DFT results

Pm-3m CsBr(110) on F-43m TaRuSb(110) / r2SCAN+rVV10 / ideal work of separation: 0.834 J/m^2 / closest atomic contact across the interface: 2.79 Å / interface dipole potential: -2.42 eV